Task: estimate the PBEsol result for YInGaN3 in P2_1, #4.
Answer: incompressibility 141 GPa

Q: What does r²SCAN give for Co2Pt5Ni3 in C2/m, #12?
A: The incompressibility is 226 GPa.

Q: What does MACE-MPA-0 (machine-learned potential) give for ordered Ge1.5Si1.5N4 in P3, #143?
A: The incompressibility is 186 GPa.

Q: What does PET-OMat-S+D3(BJ) (machine-learned potential) give for ordered LiBr0.5I0.5 in Cm, #8?
A: The incompressibility is 20 GPa.

Task: estimate the PET-MAD-S 1.6+D3(BJ) (machine-learned potential) result for YInSe2S in Cm.
Answer: incompressibility 36 GPa

Q: What does PBEsol give for Ni8ZnSi2 in Immm?
A: The incompressibility is 207 GPa.

Q: What does MACE-MPA-0 (machine-learned potential) give for GaAl3P3Sb in R3m, #160?
A: The incompressibility is 82 GPa.

Task: estimate the AM05 result for Zn2PBr in I-42d.
Answer: incompressibility 46 GPa

Q: What does r²SCAN give for ordered Sr0.75Ca0.25O in Pm-3m, #221?
A: The incompressibility is 98 GPa.

Q: What does PBEsol give for SnTaO3 in C2, #5?
A: The incompressibility is 65 GPa.

Task: estimate the PBEsol result for Hf3ZrC2Sn2 in P3m1.
Answer: incompressibility 146 GPa

Q: What does MACE-MPA-0 (machine-learned potential) give for Sc2MnNi3 in P6_3/mmc, #194?
A: The incompressibility is 121 GPa.